We ran HSE06 ΔSCF on r²SCAN geometries on a native Te interstitial in zinc-blende cadmium telluride (F-43m) (charge 0, atom: Cd with 5 Te at 2.80 to 3.56 Å, 2.9 Å from the defect) (remark: such values missed their lab check, which had only other elements) and found that its Cd 3d core-level shift relative to the perfect crystal is -0.09 eV.